We ran r²SCAN+rVV10 on a metal–ferroelectric–metal stack (Pca2_1 HfO₂ (001) film, TaN (001) electrodes, short-circuited) (8 cation planes thick, rock-salt TaN strained to fit the film, abrupt single-domain model, polarization counted from cubic fluorite, at the interface that the polarization points away from) (remark: not checked against measurements; the electrode is strained by up to 6.4%; an electrode reconstructed) and found that its density of atomic contacts across the interface between film-side O and electrode-side Ta is 7.6 per nm², its minimum distance between O in the film and Ta in the electrode is 1.93 angstrom, its ⟨d⟩ of O(film)–Ta(electrode) contacts is 1.99 angstrom, its density of atomic contacts across the interface between film-side Hf and electrode-side N is 1.9 per nm², its minimum distance between Hf in the film and N in the electrode is 2.48 angstrom and its ⟨d⟩ of Hf(film)–N(electrode) contacts is 2.48 angstrom.